Computed values

monoclinic Zn2InOF5 (P21) was studied in DD-r2SCANH with spin-orbit coupling, where its excess of the least direct gap over the band gap by DD-r2SCANH equals 0.06 eV.
Within r2SCAN, from the optical spectrum, Mg4ZnTi15N20 (P4/m) is found to have a plasma energy of the free electrons of 5.24 eV.